DFT results

amorphous HfO2 between Ti3AlC(001) electrodes, Al atom (bonded to 1 N at 1.84 Å and 7 Ti at 2.79 to 3.17 Å; bonded to the added N; in the electrode's outer plane) at N on O's site (1.6 Å into the amorphous HfO2 from the electrode's outer plane) in a stack by LAK ΔSCF on r2SCAN geometries (remark: atoms' shifts narrowly missed their lab check; one small model of the interface; the stack's own moments are left out) -> Fermi-level-referenced Al 2p binding energy (calibrated with one measured line) 72.42 eV